compound; symmetry; method; remark; alloy formation enthalpy from the I-4m2 parent compounds RbLiCdS2 and RbLiCdSe2 [meV/atom]
monoclinic Rb2Li2Cd2SeS3; C2; DFT (LDA); doubtful: it includes the strain energy of another functional's geometry; 2.816